DFT results

DFT-LDA run on Ca2Zn2SiGe (P-6m2) finished: atomic volume = 19.7 Å³ per atom
PET-OMat-S (machine-learned potential) run on ScPdCoIn (F-43m) finished: atomic volume = 16.7 Å³ per atom
PET-OMat-S (machine-learned potential) run on NaLiBe2Sb2 (P-3m1) finished: ΔEf = -0.19 eV atom⁻¹
GGA-PBEsol run on Sc2ZnAg (Fm-3m) finished: atomic volume = 18.8 Å³ per atom
GGA-PBEsol run on Cd6MgSe3Te4 (R3m) finished: K0 = 44 GPa
r²SCAN run on ZnSc2In (Cmcm) (remark: doubtful: the cells may differ in a second way, such as a distortion that only some of them made, so their differences needn't come from the stated change) finished: room-temperature resistivity = 27.5 μΩ·cm
rVV10 run on Ti2PtS3Se3 (P3m1) finished: density of electronic states g(E) within roughly 0.2 eV on either side of the Fermi level = 0.215 states/eV per atom, isotropic shear modulus μ (Hill approximation) = 23.40 GPa, E_VRH = 58.98 GPa, C11 = 123.8 GPa, C12 = 35.00 GPa, C13 = 20.19 GPa
MACE-MPA-0 (machine-learned potential) run on MnCo2Ni2 (C2/m) (remark: doubtful: the cell and its end members may not have kept one structure) finished: energy of mixing ΔE_mix (reference states: MnNi4 and MnCo4, both in space group I4/m) = 8.533 meV/atom
DFT-LDA run on Pd2P (Fm-3m) finished: ΔEf = -0.45 eV atom⁻¹
N12 run on HfSn2O6 (P-31m), +2.4% uniaxial strain along [0001], other dimensions held (remark: without LO-TO splitting) finished: highest phonon wavenumber at q = 0 (without LO–TO splitting) = 692 cm⁻¹
AM05 run on Mn2InGe (P4/mmm) (remark: doubtful: it includes the strain energy of another functional's geometry) finished: ΔEf = 0.15 eV atom⁻¹
r²SCAN run on Y3AsTe2 (P-3m1), +1.5% biaxial strain in the (0001) plane (remark: without LO-TO splitting) finished: highest phonon wavenumber at q = 0 (without LO–TO splitting) = 200 cm⁻¹